Calculated properties

PBE with harmonic solubility and trapping run on H in Mo with 150 ppm Sc at 95 °C finished: common logarithm of the apparent Sieverts' law solubility coefficient in mol/(m³ √Pa) = -7.99
PBE with harmonic solubility and trapping run on H in a dilute Cu–Ti alloy (10 ppm Ti) at 260 °C finished: common logarithm of the apparent Sieverts' law solubility coefficient in mol/(m³ √Pa) = -4.77